Calculated properties

- Mg2Sn3O8 (P63mc, #186): DFT (r2SCAN) volume 12.1 Å³/atom